Relaxed structures from a DFT study of an O vacancy near the interface of orthorhombic Hf0.5Zr0.5O2(100) on amorphous Al2O3

They can include metastable forms and reference structures, such as a clean host or a free molecule. Learned potentials proposed many of the starting structures, and made any amorphous part.

A periodic cell (Al54Hf25O180Zr25), relaxed in r2SCAN:
284
Lattice="11.3069 0 0 0.0483 11.343 0 0 0 24.4208" pbc="T T T"
O 6.335 1.395 0.116
O 3.62 8.176 0.149
O 4.47 10.744 0.074
O 1.284 3.458 0.16
O 4.632 4.327 0.291
O 6.845 8.571 0.299
O 10.04 10.139 0.352
O 10.909 6.507 0.512
O 9.11 2.204 0.552
O 1.877 11.025 0.644
Zr 6.467 10.796 0.854
Zr 8.793 4.247 1.088
Zr 4.098 6.356 1.083
Zr 1.915 1.726 1.154
Zr 11.109 8.458 1.209
Hf 5.56 2.889 1.447
Hf 0.977 5.114 1.418
Hf 9.946 0.588 1.517
Hf 3.282 9.714 1.452
Hf 7.654 7.398 1.678
O 3.792 1.776 1.858
O 6.022 6.236 1.987
O 1.561 8.555 2.045
O 8.179 10.895 1.963
O 10.572 4.038 2.053
O 0.44 1.137 2.516
O 7.328 3.398 2.503
O 2.739 5.627 2.519
O 9.484 7.979 2.474
O 5.125 10.16 2.477
O 8.404 5.679 2.729
O 6.061 1.218 2.785
O 1.597 3.408 2.756
O 3.87 7.952 2.755
O 10.652 10.247 2.818
O 4.889 3.991 3.147
O 0.358 6.378 3.105
O 9.402 1.69 3.233
O 2.687 10.854 3.197
O 7.142 8.575 3.25
Zr 4.359 0.622 3.749
Zr 11.123 2.88 3.772
Zr 6.585 5.115 3.78
Zr 2.108 7.421 3.791
Zr 8.883 9.726 3.777
Hf 7.567 1.827 4.078
Hf 3.073 4.083 4.086
Hf 9.889 6.365 4.101
Hf 5.306 8.661 4.112
Hf 0.854 10.903 4.109
O 3.181 2.026 4.615
O 5.432 6.574 4.607
O 0.94 8.855 4.649
O 9.995 4.338 4.655
O 7.726 11.12 4.664
O 0.159 1.283 5.142
O 6.939 3.554 5.137
O 2.42 5.814 5.118
O 9.228 8.109 5.122
O 4.695 10.387 5.159
O 8.09 5.847 5.347
O 5.817 1.298 5.413
O 1.314 3.554 5.394
O 3.568 8.116 5.391
O 10.359 10.384 5.411
O 8.846 2.033 5.843
O 4.343 4.274 5.817
O 11.135 6.562 5.817
O 6.587 8.827 5.852
O 2.09 11.08 5.865
Zr 1.957 1.799 6.415
Zr 8.743 4.096 6.407
Zr 4.24 6.347 6.397
Zr 11.016 8.637 6.417
Zr 6.513 10.897 6.429
Hf 9.989 0.629 6.736
Hf 5.497 2.875 6.745
Hf 0.975 5.136 6.728
Hf 7.777 7.422 6.717
Hf 3.273 9.691 6.766
O 6.092 6.236 7.223
O 3.793 1.712 7.305
O 10.586 3.978 7.295
O 1.552 8.568 7.293
O 8.334 10.814 7.321
O 0.466 1.115 7.75
O 2.751 5.659 7.704
O 7.266 3.409 7.756
O 9.543 7.947 7.78
O 5.061 10.197 7.835
O 8.464 5.673 7.985
O 3.92 7.95 8.01
O 10.668 10.204 8.027
O 6.155 1.151 8.061
O 1.622 3.394 8.055
O 9.41 1.759 8.495
O 4.904 3.98 8.487
O 0.392 6.276 8.459
O 7.181 8.496 8.469
O 2.697 10.797 8.517
Zr 6.637 5.16 9.019
Zr 2.14 7.38 9.02
Zr 4.4 0.58 9.075
Zr 11.117 2.868 9.065
Zr 8.857 9.71 9.102
Hf 0.834 10.82 9.31
Hf 7.618 1.851 9.435
Hf 3.112 4.003 9.375
Hf 9.899 6.391 9.363
Hf 5.4 8.581 9.422
O 5.384 6.535 9.824
O 3.193 1.967 9.944
O 0.943 8.807 9.917
O 10.064 4.363 9.997
O 7.722 11.174 9.983
O 2.461 5.726 10.247
O 0.199 1.191 10.321
O 7.018 3.587 10.363
O 9.32 8.111 10.431
O 4.753 10.332 10.534
O 8.072 5.893 10.555
O 10.315 10.438 10.639
O 5.745 1.349 10.741
O 1.312 3.481 10.734
O 3.539 8.062 10.676
O 6.809 8.9 11.015
O 8.892 2.016 11.181
O 4.375 4.229 11.223
O 11.136 6.604 11.19
O 2.118 10.913 11.205
Zr 1.882 1.55 11.553
Zr 8.628 4.17 11.678
Zr 4.121 6.274 11.651
Zr 11.079 8.758 11.664
Zr 6.531 10.867 11.734
Hf 0.812 5.051 11.913
Hf 7.902 7.427 11.978
Hf 3.411 9.54 12.131
Hf 10.015 0.616 12.194
Hf 5.351 2.747 12.231
O 5.926 6.85 12.342
O 10.454 4.119 12.667
O 2.369 5.937 12.738
O 8.461 10.681 12.726
O 3.439 1.986 12.763
O 1.526 8.539 12.799
O 0.392 1.643 12.957
O 7.108 3.396 12.993
O 8.329 5.72 13.119
O 9.698 8.089 13.148
O 11.137 10.363 13.122
O 5.223 9.8 13.195
O 6.139 0.929 13.252
O 3.834 7.713 13.449
O 7.404 8.271 13.844
O 9.422 1.973 13.932
O 1.369 3.897 13.896
Al 5.647 7.802 13.906
O 2.889 10.453 13.914
Al 10.967 2.984 13.966
O 4.43 3.837 14.119
Al 2.126 7.163 14.063
Al 8.691 9.516 14.109
Al 2.906 2.947 14.164
Al 1.219 9.918 14.204
Al 7.908 2.723 14.4
O 0.328 6.372 14.477
Al 7.697 5.752 14.772
O 5.943 6.092 14.792
Al 10.202 7.363 14.762
Al 6.418 0.342 14.886
Al 4.229 9.944 15.03
Al 4.49 5.189 15.218
O 1.597 8.428 15.297
O 7.809 10.571 15.295
O 8.097 4.148 15.434
Al 0.985 4.969 15.425
O 2.772 5.826 15.361
O 10.055 9.065 15.416
O 2.36 2.149 15.523
O 5.294 8.527 15.504
O 6.981 1.832 15.559
O 10.82 3.874 15.6
O 0.793 10.99 15.634
O 8.942 6.607 15.751
O 5.086 11.304 15.838
Al 1.69 0.931 16.463
O 3.249 9.919 16.542
Al 11.038 9.979 16.595
Al 9.38 3.989 16.667
O 4.46 4.888 16.969
Al 6.133 8.14 17.019
Al 2.223 8.623 16.966
Al 8.233 10.31 16.998
O 1.186 5.235 17.247
Al 7.323 1.974 17.264
O 9.078 2.328 17.275
O 7.87 8.631 17.348
O 6.665 6.446 17.402
Al 2.943 5.664 17.526
O 9.846 10.929 17.456
Al 4.355 10.969 17.521
O 0.509 1.479 17.683
Al 8.559 6.867 17.701
O 7.311 0.275 17.816
O 2.835 0.673 17.79
O 3.1 7.386 17.818
O 0.723 9.156 17.806
Al 5.95 4.874 17.943
O 6.457 3.215 18.014
O 8.987 5.056 18.003
O 5.314 9.354 17.965
Al 10.171 1.241 18.164
O 10.344 7.133 18.265
Al 0.233 5.843 18.631
O 5.073 0.188 19.059
Al 1.692 1.143 19.1
O 3.106 5.351 19.331
Al 11.336 8.335 19.293
O 1.207 7.001 19.543
Al 6.915 0.028 19.552
O 1.652 2.873 19.735
O 5.853 4.974 19.695
O 8 6.771 19.677
Al 4.974 9.221 19.668
O 10.172 2.088 19.765
O 10.837 4.723 19.799
Al 3.061 7.247 19.849
O 0.538 11.239 19.831
O 3.196 9.217 19.942
Al 9.028 5.131 19.975
O 5.007 7.471 19.994
O 8.744 0.141 20.106
O 9.776 8.963 20.061
O 4.422 2.806 20.234
Al 3.043 3.875 20.25
O 2.777 0.589 20.405
O 6.788 1.599 20.356
Al 0.061 3.18 20.411
Al 6.244 3.346 20.38
O 8.114 3.684 20.38
O 6.451 9.913 20.405
Al 4.466 1.045 20.469
Al 6.361 6.456 20.47
Al 10.312 10.638 20.565
Al 8.579 1.937 20.659
Al 2 10.344 20.743
O 0.759 9.014 20.922
Al 8.855 7.75 21.069
O 9.372 6.082 21.544
O 3.089 7.117 21.83
O 7.363 8.221 21.944
O 4.909 0.15 21.963
O 2.496 4.317 21.952
O 0.196 2.786 22.135
O 6.662 5.785 22.079
O 6.011 3.25 22.235
Al 6.195 9.82 22.168
O 10.48 10.801 22.319
O 8.714 2.006 22.449
Al 0.26 8.197 22.375
O 0.428 6.445 22.478
O 2.142 10.688 22.502
Al 2.089 5.935 22.662
O 9.775 8.285 22.689
Al 1.782 3.011 22.943
Al 4.279 8.028 22.896
Al 3.568 0.161 23.123
Al 10.042 6.016 23.243
Al 9.197 9.944 23.228
Al 7.173 2.371 23.294
Al 5.797 4.711 23.291
Al 6.968 7.161 23.302
O 7.511 10.563 23.253
Al 10.19 2.476 23.441
O 2.825 1.734 23.505
Al 0.693 10.81 23.609
O 9.928 4.281 23.737
O 5.255 6.556 23.719
O 0.753 8.967 23.843
O 11.25 1.112 24.226
O 8.309 6.37 24.322
O 7.061 3.861 24.362
O 2.326 5.859 24.401

A periodic cell (Al54Hf25O180Zr25, charge +2), relaxed in HSE06:
284
Lattice="11.3069 0 0 0.0483 11.343 0 0 0 24.4208" pbc="T T T"
O 7.847 8.675 0.019
O 6.247 1.497 0.143
O 7.052 3.856 0.078
O 3.461 8.249 0.109
O 4.543 10.704 0.081
O 1.351 3.42 0.15
O 4.654 4.484 0.22
O 5.846 7.324 0.186
O 10.268 10.028 0.378
O 1.89 10.957 0.431
O 8.938 2.158 0.457
O 10.93 6.432 0.477
Zr 4.169 6.452 0.993
Zr 6.396 11.076 1.048
Zr 1.911 1.68 1.133
Zr 8.81 4.292 1.135
Zr 11.074 8.24 1.308
Hf 1.044 5.085 1.407
Hf 5.556 3.007 1.52
Hf 3.292 9.752 1.513
Hf 9.91 0.611 1.574
Hf 7.494 7.337 1.567
O 3.782 1.813 1.794
O 8.206 10.925 1.905
O 10.596 4.032 2.031
O 1.531 8.636 2.04
O 5.931 6.074 2.174
O 0.45 1.146 2.486
O 2.787 5.681 2.488
O 9.449 7.977 2.476
O 5.095 10.26 2.517
O 7.34 3.423 2.574
O 6.067 1.223 2.725
O 8.371 5.737 2.702
O 3.88 8.028 2.718
O 1.601 3.445 2.755
O 10.552 10.337 2.896
O 0.345 6.494 2.997
O 7.074 8.605 3.1
O 2.652 10.964 3.126
O 9.406 1.767 3.195
O 4.882 3.918 3.224
Zr 4.342 0.666 3.78
Zr 11.136 2.905 3.779
Zr 2.125 7.448 3.77
Zr 8.831 9.696 3.775
Zr 6.585 5.145 3.857
Hf 7.58 1.866 4.115
Hf 3.063 4.116 4.107
Hf 9.871 6.392 4.093
Hf 5.315 8.679 4.146
Hf 0.821 10.912 4.128
O 3.17 2.052 4.617
O 10.007 4.362 4.629
O 0.957 8.87 4.639
O 7.732 11.147 4.628
O 5.454 6.635 4.673
O 0.149 1.306 5.121
O 2.408 5.858 5.097
O 9.211 8.122 5.106
O 4.685 10.423 5.148
O 6.939 3.562 5.184
O 8.107 5.855 5.345
O 5.817 1.32 5.385
O 1.318 3.575 5.392
O 3.567 8.145 5.378
O 10.379 10.377 5.45
O 8.861 2.057 5.817
O 4.343 4.325 5.824
O 11.139 6.589 5.774
O 6.634 8.886 5.801
O 2.099 11.115 5.837
Zr 1.949 1.817 6.421
Zr 8.744 4.109 6.423
Zr 4.231 6.378 6.416
Zr 11.019 8.641 6.425
Zr 6.509 10.928 6.429
Hf 9.985 0.634 6.745
Hf 0.964 5.162 6.732
Hf 7.768 7.439 6.733
Hf 5.487 2.903 6.762
Hf 3.259 9.719 6.774
O 6.082 6.28 7.242
O 3.78 1.744 7.301
O 10.581 4.011 7.289
O 1.538 8.615 7.304
O 8.316 10.852 7.318
O 0.463 1.134 7.728
O 2.735 5.694 7.695
O 7.268 3.435 7.753
O 9.537 7.969 7.764
O 5.06 10.226 7.809
O 8.452 5.697 7.977
O 3.902 7.977 8.01
O 10.648 10.226 8.043
O 6.14 1.178 8.051
O 1.612 3.419 8.054
O 0.388 6.322 8.436
O 7.179 8.537 8.449
O 9.413 1.791 8.477
O 4.905 4.011 8.484
O 2.701 10.832 8.507
Zr 6.64 5.171 9.023
Zr 2.135 7.393 9.024
Zr 4.399 0.592 9.076
Zr 11.117 2.878 9.059
Zr 8.856 9.722 9.104
Hf 0.835 10.821 9.316
Hf 7.622 1.855 9.438
Hf 3.111 4.011 9.386
Hf 9.899 6.399 9.368
Hf 5.401 8.588 9.429
O 5.4 6.549 9.834
O 3.212 1.982 9.949
O 0.959 8.82 9.931
O 10.08 4.376 9.986
O 7.732 11.179 9.986
O 2.469 5.748 10.245
O 0.219 1.21 10.294
O 7.041 3.602 10.341
O 9.319 8.127 10.423
O 8.084 5.895 10.547
O 4.76 10.348 10.522
O 10.334 10.441 10.642
O 5.757 1.353 10.743
O 1.323 3.495 10.729
O 3.554 8.072 10.682
O 6.799 8.909 11.011
O 8.906 2.03 11.165
O 4.378 4.25 11.23
O 11.145 6.617 11.176
O 2.129 10.939 11.208
Zr 1.877 1.568 11.544
Zr 8.631 4.168 11.665
Zr 4.123 6.29 11.654
Zr 11.078 8.759 11.666
Zr 6.528 10.87 11.734
Hf 0.82 5.065 11.91
Hf 7.887 7.425 11.975
Hf 3.412 9.554 12.138
Hf 10.006 0.611 12.19
Hf 5.333 2.749 12.237
O 5.916 6.85 12.357
O 10.461 4.131 12.649
O 2.381 5.942 12.749
O 8.455 10.673 12.706
O 3.424 1.992 12.764
O 1.527 8.546 12.8
O 0.381 1.643 12.935
O 7.105 3.4 12.964
O 8.325 5.713 13.1
O 9.696 8.08 13.138
O 11.128 10.354 13.124
O 5.222 9.827 13.2
O 6.162 0.94 13.254
O 3.839 7.729 13.47
O 7.402 8.265 13.838
O 9.409 1.974 13.911
Al 10.959 2.984 13.936
O 1.376 3.883 13.897
Al 5.652 7.78 13.934
O 2.895 10.443 13.931
O 4.441 3.806 14.15
Al 2.135 7.165 14.068
Al 8.69 9.509 14.083
Al 2.908 2.931 14.183
Al 1.223 9.91 14.193
Al 7.879 2.7 14.368
O 0.336 6.37 14.492
Al 7.692 5.729 14.749
O 5.945 6.079 14.806
Al 10.187 7.345 14.757
Al 6.404 0.344 14.889
Al 4.242 9.925 15.029
Al 4.521 5.147 15.26
O 1.6 8.423 15.3
O 7.81 10.579 15.263
O 8.079 4.121 15.41
Al 0.989 4.948 15.413
O 2.798 5.793 15.401
O 10.035 9.052 15.411
O 5.322 8.528 15.536
O 6.94 1.853 15.566
O 2.381 2.138 15.555
O 10.821 3.857 15.572
O 0.812 10.972 15.636
O 8.925 6.58 15.738
O 5.086 11.287 15.856
Al 1.693 0.916 16.47
Al 9.38 3.964 16.609
O 3.295 9.867 16.569
Al 11.05 9.953 16.568
Al 8.265 10.289 16.937
O 4.497 4.859 17.024
Al 2.226 8.602 16.961
Al 6.149 8.144 17.052
O 1.19 5.18 17.239
Al 7.302 2.018 17.259
O 9.064 2.321 17.262
O 7.881 8.629 17.349
O 6.636 6.443 17.442
O 9.859 10.907 17.429
Al 2.943 5.634 17.491
Al 4.348 10.956 17.529
O 0.501 1.448 17.689
Al 8.538 6.82 17.698
O 7.351 0.287 17.764
O 2.796 0.61 17.83
O 3.085 7.353 17.819
O 0.719 9.131 17.792
O 8.968 4.993 17.958
Al 10.154 1.214 18.121
Al 5.95 4.888 18.08
O 5.411 9.39 18.076
O 6.427 3.168 18.18
O 10.34 7.081 18.191
Al 0.2 5.783 18.589
O 5.083 0.333 19.001
Al 1.627 1.095 19.111
Al 11.307 8.27 19.218
O 3.121 5.34 19.328
Al 6.908 11.287 19.402
O 1.166 6.946 19.512
O 8.029 6.658 19.606
O 1.669 2.838 19.746
O 10.214 1.987 19.756
O 10.798 4.662 19.759
Al 3.013 7.229 19.793
Al 4.985 9.141 19.754
O 3.196 9.193 19.832
O 5.966 4.986 19.865
Al 8.964 5.006 19.891
O 0.528 11.169 19.88
O 8.751 0.016 20.098
O 4.923 7.43 20.092
O 9.784 8.826 20.081
Al 3.046 3.875 20.244
O 4.46 2.835 20.316
O 8.128 3.479 20.278
Al 4.355 1.089 20.411
Al 0.057 3.141 20.39
Al 6.306 3.281 20.422
O 2.713 0.55 20.452
O 6.807 1.303 20.629
O 6.318 10.049 20.567
Al 10.31 10.503 20.622
Al 8.653 1.796 20.669
Al 6.314 6.527 20.71
Al 2.017 10.255 20.656
O 0.742 8.971 20.889
Al 8.813 7.578 20.993
O 9.196 5.869 21.549
O 7.229 7.878 21.694
O 2.492 4.295 21.941
O 2.769 7.247 21.863
Al 6.524 11.202 21.905
O 4.836 0.437 22.024
O 0.21 2.761 22.119
Al 0.068 8.077 22.23
O 6.3 3.145 22.284
O 8.839 1.957 22.416
O 6.08 5.912 22.424
O 0.292 6.323 22.411
O 2.666 10.172 22.379
O 10.417 10.583 22.4
Al 1.978 5.871 22.624
O 9.662 8.115 22.649
Al 1.78 2.977 22.913
Al 2.618 8.55 23.064
Al 3.561 0.107 23.2
Al 9.945 5.903 23.218
O 7.574 10.873 23.236
Al 5.854 4.473 23.32
Al 7.046 7.234 23.323
O 2.709 1.619 23.44
Al 10.233 2.448 23.429
Al 7.482 2.346 23.544
Al 8.991 9.691 23.467
O 0.882 8.794 23.634
O 9.941 4.193 23.779
Al 0.358 10.681 23.786
O 11.174 1.093 24.268
O 2.324 5.889 24.35
O 8.341 6.162 24.319

A periodic cell (Al54Hf25O180Zr25, charge +2), relaxed in HSE06:
284
Lattice="11.3069 0 0 0.0483 11.343 0 0 0 24.4208" pbc="T T T"
O 6.229 1.492 0.116
O 1.448 3.376 0.124
O 3.509 8.228 0.106
O 4.603 10.653 0.078
O 4.741 4.554 0.153
O 5.91 7.332 0.203
O 8.004 8.624 0.183
O 10.347 10.028 0.432
O 8.983 2.123 0.451
O 10.964 6.408 0.477
O 1.916 10.934 0.468
Zr 4.208 6.447 0.993
Zr 1.954 1.636 1.114
Zr 8.84 4.236 1.111
Zr 6.445 11.089 1.06
Zr 11.108 8.204 1.328
Hf 1.088 5.049 1.391
Hf 5.584 3.015 1.473
Hf 3.334 9.738 1.516
Hf 9.955 0.613 1.577
Hf 7.549 7.305 1.644
O 3.821 1.805 1.774
O 8.247 10.931 1.928
O 10.636 4.002 2.006
O 1.569 8.613 2.037
O 5.954 6.053 2.183
O 0.494 1.139 2.49
O 7.353 3.408 2.53
O 2.828 5.668 2.474
O 9.503 7.944 2.539
O 5.137 10.253 2.523
O 6.099 1.224 2.707
O 8.408 5.692 2.72
O 3.914 8.022 2.723
O 1.636 3.44 2.751
O 10.582 10.337 2.921
O 0.382 6.466 2.992
O 7.114 8.589 3.142
O 2.691 10.95 3.128
O 9.44 1.773 3.196
O 4.904 3.897 3.2
Zr 4.375 0.666 3.77
Zr 11.172 2.9 3.772
Zr 2.151 7.436 3.767
Zr 8.873 9.695 3.799
Zr 6.598 5.123 3.861
Hf 7.61 1.85 4.099
Hf 3.093 4.104 4.097
Hf 9.902 6.379 4.104
Hf 0.856 10.906 4.128
Hf 5.339 8.676 4.154
O 3.193 2.04 4.612
O 10.043 4.349 4.631
O 0.98 8.859 4.636
O 7.754 11.142 4.634
O 5.482 6.627 4.674
O 0.172 1.298 5.12
O 2.437 5.845 5.088
O 9.231 8.111 5.132
O 6.971 3.54 5.164
O 4.704 10.421 5.15
O 8.131 5.84 5.349
O 5.836 1.313 5.374
O 1.347 3.565 5.391
O 3.59 8.137 5.376
O 10.399 10.368 5.456
O 8.879 2.045 5.816
O 4.382 4.32 5.807
O 11.169 6.583 5.776
O 6.647 8.881 5.816
O 2.116 11.107 5.841
Zr 1.964 1.808 6.419
Zr 8.765 4.095 6.418
Zr 4.25 6.371 6.41
Zr 11.035 8.634 6.429
Zr 6.523 10.923 6.429
Hf 10.002 0.627 6.746
Hf 0.984 5.15 6.729
Hf 7.788 7.429 6.733
Hf 5.504 2.891 6.754
Hf 3.277 9.711 6.771
O 6.098 6.271 7.238
O 3.796 1.74 7.299
O 10.598 4.003 7.29
O 1.556 8.607 7.302
O 8.33 10.848 7.321
O 0.477 1.129 7.73
O 7.279 3.428 7.74
O 2.751 5.686 7.685
O 9.554 7.96 7.772
O 5.073 10.22 7.81
O 6.152 1.171 8.046
O 8.467 5.686 7.977
O 3.917 7.968 8.001
O 10.66 10.219 8.043
O 1.626 3.41 8.053
O 0.4 6.31 8.434
O 9.423 1.789 8.478
O 4.915 4 8.478
O 7.192 8.525 8.452
O 2.711 10.826 8.503
Zr 6.648 5.166 9.015
Zr 2.144 7.387 9.015
Zr 4.405 0.589 9.071
Zr 11.129 2.875 9.059
Zr 8.864 9.72 9.101
Hf 0.846 10.819 9.314
Hf 7.63 1.849 9.432
Hf 3.125 3.999 9.384
Hf 9.909 6.394 9.365
Hf 5.409 8.579 9.419
O 5.403 6.54 9.824
O 0.959 8.814 9.924
O 3.211 1.97 9.953
O 10.095 4.372 9.998
O 7.731 11.176 9.984
O 2.478 5.738 10.231
O 0.216 1.205 10.293
O 7.055 3.598 10.328
O 9.319 8.123 10.42
O 8.089 5.89 10.544
O 4.756 10.341 10.513
O 10.328 10.442 10.639
O 5.755 1.354 10.739
O 1.325 3.488 10.73
O 3.55 8.062 10.662
O 6.801 8.908 11.007
O 8.903 2.026 11.168
O 4.381 4.237 11.226
O 11.143 6.615 11.173
O 2.118 10.934 11.197
Zr 1.868 1.564 11.547
Zr 4.107 6.277 11.643
Zr 8.624 4.16 11.663
Zr 11.071 8.759 11.654
Zr 6.518 10.867 11.722
Hf 0.795 5.052 11.906
Hf 7.883 7.42 11.963
Hf 3.393 9.54 12.115
Hf 10.001 0.611 12.191
Hf 5.316 2.734 12.249
O 5.908 6.847 12.335
O 10.446 4.127 12.662
O 2.359 5.918 12.74
O 8.441 10.682 12.708
O 3.405 1.994 12.774
O 1.51 8.537 12.788
O 0.369 1.649 12.936
O 7.095 3.388 12.969
O 8.313 5.71 13.098
O 9.68 8.089 13.126
O 11.119 10.353 13.117
O 6.114 0.921 13.246
O 5.204 9.796 13.172
O 3.812 7.706 13.429
O 7.39 8.255 13.836
O 9.401 1.981 13.928
O 1.35 3.873 13.936
Al 5.625 7.804 13.882
O 2.874 10.441 13.901
Al 10.944 2.987 13.958
Al 2.106 7.16 14.05
Al 8.666 9.514 14.079
Al 2.885 2.922 14.202
O 4.409 3.816 14.151
Al 1.206 9.913 14.191
Al 7.882 2.724 14.386
O 0.306 6.373 14.468
Al 7.663 5.748 14.736
Al 10.174 7.361 14.734
O 5.916 6.093 14.797
Al 6.388 0.349 14.881
Al 4.21 9.936 15.006
Al 4.472 5.178 15.233
O 1.567 8.421 15.287
O 7.784 10.578 15.259
O 8.046 4.151 15.429
Al 0.948 4.97 15.42
O 2.749 5.813 15.391
O 10.012 9.06 15.405
O 5.269 8.525 15.477
O 6.942 1.848 15.557
O 2.384 2.097 15.563
O 10.777 3.888 15.595
O 0.786 10.978 15.633
O 8.918 6.59 15.732
O 5.066 11.285 15.839
Al 1.704 0.883 16.497
O 3.218 9.91 16.522
Al 9.337 4.019 16.645
Al 11.012 9.976 16.566
Al 8.227 10.308 16.94
O 4.447 4.898 16.997
Al 6.125 8.129 16.967
Al 2.185 8.62 16.952
O 1.132 5.23 17.249
Al 7.295 2.012 17.255
O 9.051 2.356 17.265
O 7.854 8.632 17.309
O 6.64 6.453 17.424
O 9.824 10.934 17.432
Al 2.895 5.656 17.501
Al 4.331 10.927 17.503
Al 8.523 6.869 17.629
O 0.518 1.411 17.723
O 7.315 0.288 17.77
O 3.039 7.373 17.819
O 0.672 9.146 17.793
O 2.823 0.619 17.859
O 5.302 9.315 17.929
Al 5.919 4.896 17.995
O 8.921 5.073 18.003
Al 10.156 1.25 18.109
O 6.425 3.219 18.089
O 10.263 7.123 18.281
Al 0.163 5.823 18.624
O 5.054 0.106 19.062
Al 1.682 1.102 19.162
O 3.068 5.344 19.333
Al 11.274 8.326 19.261
O 1.131 6.989 19.522
Al 6.978 11.337 19.463
Al 4.953 9.215 19.615
O 10.156 2.038 19.731
O 1.646 2.841 19.745
O 10.775 4.701 19.804
O 5.817 4.966 19.779
O 7.844 6.781 19.779
Al 2.976 7.263 19.798
O 3.161 9.209 19.803
Al 8.951 5.118 19.957
O 0.554 11.222 19.967
O 4.897 7.503 20.102
O 9.756 8.906 20.141
O 8.726 0.07 20.178
Al 3.051 3.846 20.225
O 6.775 1.53 20.308
O 4.435 2.761 20.285
Al 6.269 3.286 20.321
O 8.102 3.632 20.324
O 6.489 9.871 20.322
Al 0.032 3.149 20.39
O 2.796 0.554 20.518
Al 4.505 0.996 20.468
Al 8.574 1.889 20.632
Al 6.212 6.464 20.576
Al 2.036 10.272 20.696
Al 10.301 10.585 20.69
O 0.744 8.987 20.911
Al 8.743 7.733 21.084
O 9.181 6.016 21.584
O 5.071 0.013 21.95
O 2.516 4.256 21.932
O 2.773 7.223 21.859
O 7.274 8.387 22.038
Al 6.576 10.174 22.048
O 0.227 2.716 22.11
O 6.231 3.185 22.218
Al 0.105 8.049 22.238
O 6.284 6.021 22.336
O 8.799 1.969 22.386
O 0.318 6.292 22.408
O 2.697 10.139 22.407
O 10.437 10.603 22.46
Al 2 5.826 22.619
O 9.721 8.126 22.719
Al 1.83 2.895 22.877
Al 3.713 0.044 23.128
Al 2.635 8.514 23.078
Al 9.985 5.903 23.24
Al 5.953 4.557 23.256
O 7.597 10.76 23.337
O 2.831 1.555 23.374
Al 7.385 2.303 23.423
Al 10.22 2.415 23.409
Al 7.166 7.266 23.418
O 0.915 8.767 23.648
Al 9.067 9.664 23.565
O 9.977 4.175 23.75
Al 0.413 10.669 23.809
O 11.231 1.093 24.265
O 2.355 5.877 24.342
O 8.378 6.124 24.341
O 7.1 3.823 24.418
